1. Lu3(SeO3)4F in P63: r2SCAN+SOC spin splitting ΔE$_{VB}$ 0.00 meV, spin-splitting parameter α of the valence band 0.08 eV Å, CB spin splitting 6 meV, spin-splitting coefficient α$_{CB}$ 0.10 eV Å
2. PtRh$_2$Ni in P4/mmm: DFT (r2SCAN) CIELAB lightness 90, CIELAB a* 1, b* value 2, CIELAB chroma C* 2